Computed values

Crystal & Symmetry & Theory & Formation energy from the elements [eV per atom] \\
\hline
Mo3Zn3N & Fd-3m & HSE06 & -0.15 \\